Calculated properties

When an O atom (bonded to 1 In, 1 Ga and 1 Zn at 1.80 to 2.06 Å) in amorphous InGaZnO4 cooled from the melt at 3 K/ps (no defects, quench #2) is calculated with r2SCAN with semicore states (remark: such values missed their lab check; a learned potential made the glass), the quadrupole coupling C_Q of ¹⁷O is 4.04 MHz.